Computed values

| Crystal | Functional | Remark | Minimum P–Te distance for defect charge -1 [Å] | P height above the top atomic layer in charge state -1 [Å] | q_Bader(P), charge state -1 [e] |
|---|---|---|---|---|---|
| an adatom of P on free-standing monolayer 2H-MoTe2 | HSE06 | such sites, shapes and spins missed their lab check | 2.28 | 2.22 | -0.42 |